compound; space group; system; functional; remark; result
PbFe2TiO6; R3, no. 146; -; revPBE; -; theoretical minimum direct band gap 0.875 eV
Cs2Pb2Cl3Br3; P-4m2, no. 115; -; PBEsol; -; "harmonic average of the effective mass of holes over crystal directions 0.155 m_0; relative energy vs. Pmmm ordering 6.535 meV atom⁻¹"
TaNbO5; Pmc21, no. 26; +3% biaxial strain in the (010) plane; LAK; -; theoretical minimum direct band gap 3.126 eV
NaNbO3 (sodium niobate); Pna21, no. 33; +3% biaxial strain in the (001) plane, other dimensions held; PET-OMat-S+D3(BJ) (machine-learned potential); -; "strain energy Es 15.20 meV atom⁻¹; mean in-plane stress σ∥ (positive = tensile) 6.075 GPa"
ordered Ge0.5Si0.5O2; I-4, no. 82; -1.5% biaxial strain in the (110) plane; PBE; -; "strain energy Es 1.840 meV atom⁻¹; mean in-plane stress σ∥ (positive = tensile) -1.074 GPa"
InGaAlSb3; Cm, no. 8; -; PBE; -; atomic volume 32.2 Å³/atom
potarite (PdHg); P4/mmm, no. 123; +1.5% biaxial strain in the (001) plane; PBE; -; theoretical bandgap 0.00 eV
Mg2GeSnN4; Pc, no. 7; -1% biaxial strain in the (001) plane; PBE+D3(BJ); -; "harmonic average of the effective mass of holes over crystal directions 0.518 m_0; strain energy Es 2.093 meV atom⁻¹; mean in-plane stress σ∥ (positive = tensile) -2.515 GPa"
CuInSiO4; I212121; -; MACE-MPA-0 (machine-learned potential); doubtful: it relaxed to a cell whose proportions differ from the given one's by over 8%; formation energy -1.83 eV atom⁻¹
Cs2AuF4; I4/mmm, no. 139; -; PBEsol; -; DOS within ~0.2 eV of EF 0.405 states/eV per atom
Zn2InAlO5; P63/mmc, no. 194; +1% biaxial strain in the (0001) plane; LDA; -; "strain energy Es 1.769 meV atom⁻¹; mean in-plane stress σ∥ (positive = tensile) 2.858 GPa"
Ca4SbB3O10; Cm, no. 8; -; PBE; -; first-shell ⟨d⟩ at the Ca site 2.429 Å
ordered Ga1.5Al0.5O3; Cm, no. 8; +1.6% uniaxial strain along [010]; PET-MAD-S 1.6+D3(BJ) (machine-learned potential); -; "strain energy Es 2.318 meV atom⁻¹; σ_uniaxial (tensile > 0) 4.550 GPa"
W2MoSi6; C222; +0.75% biaxial strain in the (001) plane; PBEsol; -; "strain energy Es 1.948 meV atom⁻¹; mean in-plane stress σ∥ (positive = tensile) 3.178 GPa"
NbMnCoAl; F-43m, no. 216; -0.5% biaxial strain in the (001) plane; LDA; -; atomic volume 12.4 Å³/atom
RuNiCo2; P4/mmm, no. 123; at 6 GPa; MACE-MPA-0 (machine-learned potential); -; atomic volume 11.5 Å³/atom
ZnSnO2; P4mm, no. 99; at 4 GPa; rev-vdW-DF2; -; lowest optical phonon frequency at Γ (imaginary shown as negative) 147.2 cm⁻¹
CuBiSe2; R3m, no. 160; -; SCAN; -; "DOS within ~0.2 eV of EF 0.299 states/eV per atom; average vF 3.128 10⁵ m/s"
InB5N6; R32, no. 155; -; LDA; -; CBM effective mass 0.97 m_0
CdHgZr2S6; R32, no. 155; +0.8% biaxial strain in the (0001) plane; PET-OMAD-S (machine-learned potential); -; "strain energy Es 1.101 meV atom⁻¹; mean in-plane stress σ∥ (positive = tensile) 1.031 GPa"
ordered Sn0.5Ge0.5Se; P4/mmm, no. 123; -; PBEsol; -; "ρ 6.059 g/cc; average nearest-neighbour interatomic distance 2.881 Å; unit cell dimension a 4.075 Å; unit-cell parameter c 5.766 Å; average Se-site bond length (6 nearest neighbors) 2.882 Å"
TiWCr2C2; P4mm, no. 99; -; SevenNet-0 (machine-learned potential); -; atomic volume 10.9 Å³/atom
stannite copper cadmium germanium selenide; I-42m, no. 121; -1.5% biaxial strain in the (110) plane; PBEsol; -; "strain energy Es 3.627 meV atom⁻¹; mean in-plane stress σ∥ (positive = tensile) -1.664 GPa"
ordered ZnSe0.5Te0.5; R3m, no. 160; -1.2% biaxial strain in the (0001) plane; PBEsol; -; "unit cell dimension a 4.091 Å; unit-cell parameter c 81.68 Å; ρ 5.677 g/cc; average nearest-neighbour interatomic distance 2.491 Å; min. Te–1NN distance 2.567 Å; maximum first-shell Te–neighbour separation r_max 2.625 Å"